Calculated properties

compound & symmetry & system & method & remark & result \\
\hline
Ti2Ir3Rh3 & P-6m2 & - & r2SCAN+rVV10 & - & average DOS within approximately ±0.4 eV of the Fermi level 0.751 states/eV per atom \\
TiVPt6 & P4/mmm & platinum-site nickel (next to 8 Pt and 4 V), sublattice concentration 1/24 & DFT (r2SCAN) & doubtful & average DOS within approximately ±0.4 eV of the Fermi level 0.658 states/eV per atom; spin polarization near the Fermi level 49.63 %; total magnetic moment per cell 5.714 μB; largest atomic spin magnetic moment 1.777 μB \\
ScPd2AgGa2 & P-3m1 & - & rev-vdW-DF2 & - & average DOS within approximately ±0.4 eV of the Fermi level 0.464 states/eV per atom \\
Ta3Mo & Fm-3m & neutral tantalum vacancy defect (next to 4 Mo and 4 Ta), calculated in a cell of 32 atoms & MS0 & - & average DOS within approximately ±0.4 eV of the Fermi level 0.977 states/eV per atom \\
Sc6C2PSe3 & P-1 & - & r2SCAN+D3(BJ)-ATM & - & average DOS within approximately ±0.4 eV of the Fermi level 0.224 states/eV per atom \\
Ca2IrO4 & Cmmm & neutral calcium vacancy defect, calculated in a cell of 28 atoms & hybrid DFT (HSE06) & - & average DOS within approximately ±0.4 eV of the Fermi level 0.307 states/eV per atom \\
Pd3Al & P4/mbm & Zn substituting for Al, 1 in 8 & HISS & - & average DOS within approximately ±0.4 eV of the Fermi level 0.286 states/eV per atom \\
Ca2Zn3Al & P63/mmc & zinc-site gold, sublattice concentration 1/18 & DFT-PBEsol & - & average DOS within approximately ±0.4 eV of the Fermi level 0.418 states/eV per atom \\
SrCaRu4Ga10 & C2/m & - & DFT (r2SCAN) & - & average DOS within approximately ±0.4 eV of the Fermi level 0.470 states/eV per atom \\
TiRuNiAl & F-43m & neutral Al-on-Ni antisite, 32-atom cell & hybrid DFT (HSE06) & - & average DOS within approximately ±0.4 eV of the Fermi level 0.514 states/eV per atom \\
MoW2Mn6Si3 & C2/m & - & DFT-PBEsol & - & average DOS within approximately ±0.4 eV of the Fermi level 0.538 states/eV per atom; polycrystalline shear modulus in the Voigt-Reuss-Hill approximation 139.8 GPa; E_Hill 360.8 GPa; highest Gamma-point phonon wavenumber of the calculated cell 353.2 cm^-1; mixing energy relative to WMn2Si and MoMn2Si in the P4/mmm structure 0.234 meV atom⁻¹; VRH Poisson's ratio 0.290 \\
Ru2PtAl3 & Cmmm & - & r2SCAN+SOC & - & average DOS within approximately ±0.4 eV of the Fermi level 0.323 states/eV per atom \\
MgY2Sc & P4mm & - & DFT-PBEsol & - & average DOS within approximately ±0.4 eV of the Fermi level 1.382 states/eV per atom \\
TaW3S7Se & Cm & - & rVV10 & - & average DOS within approximately ±0.4 eV of the Fermi level 0.290 states/eV per atom \\
Y5Ge3 & P63/mcm & germanium-site scandium, x_Sc = 16.7% & DFT (r2SCAN) & - & average DOS within approximately ±0.4 eV of the Fermi level 0.795 states/eV per atom \\
Ti5Te4 & I4/m & Mn substituting for Ti (12-fold site), 20% Mn & DFT (LDA) & - & average DOS within approximately ±0.4 eV of the Fermi level 0.781 states/eV per atom; spin polarization near the Fermi level 10.97 %; total magnetic moment per cell 1.384 μB; largest atomic spin magnetic moment 1.712 μB \\